DFT results

According to DFT (LDA), hexagonal tungsten carbide (WC) [#186] (under biaxial strain of +3.6% in the (0001) plane, other dimensions fixed) has an average nearest-neighbor distance of 2.074 Å, a smallest first-neighbour distance of carbon of 2.037 Å and a longest C bond length in the first coordination shell of 2.161 Å.

According to DFT-r2SCAN, a two-dimensional (2D) nanosheet of ZrHfSe4 (at the lattice parameters of HfZrS4) has an average nearest-neighbor distance of 2.650 Å, a distance between the outermost atomic planes of 3.225 Å and a mean distance d_avg of the 3 nearest atoms from the Se site of 2.658 Å.

According to DFT-PBE, tetragonal HfSi5N8 [#82] (at the lattice parameters of GeSi5N8) has an average nearest-neighbor distance of 1.736 Å and a mean distance d_avg of the 4 nearest atoms from the Hf site of 1.966 Å.

According to DFT-PBE, rhombohedral In2Sc2YN5 [#160] (under biaxial strain of +3% in the (0001) plane, other dimensions fixed) has an average nearest-neighbor distance of 2.360 Å, a smallest first-neighbour distance of scandium of 2.314 Å and a longest Sc bond length in the first coordination shell of 2.382 Å.

According to DFT-PBE, monoclinic Zr2Hf4C3N3 [#8] (under biaxial strain of +2.4% in the (010) plane, other dimensions fixed) has an average nearest-neighbor distance of 2.307 Å, a smallest first-neighbour distance of zirconium of 2.314 Å and a longest Zr bond length in the first coordination shell of 2.450 Å.

According to DFT-PBE, Sc2FeAl3 [R-3m] (on the lattice of Lu2FeAl3) has an average nearest-neighbor distance of 2.801 Å and a mean distance d_avg of the 16 nearest atoms from the Sc site of 3.191 Å.

At the DFT (LDA) level, trigonal CdMgSe2 [#156] (at the lattice parameters of MgCdS2) shows an average nearest-neighbor distance of 2.446 Å and a mean distance d_avg of the 4 nearest atoms from the Se site of 2.465 Å.

According to DFT-PBEsol, monoclinic Ni8Ge3Si5 [#6] (under biaxial strain of -2.25% in the (001) plane, other dimensions fixed) has an average nearest-neighbor distance of 2.257 Å, a smallest first-neighbour distance of silicon of 2.234 Å and a longest Si bond length in the first coordination shell of 2.655 Å.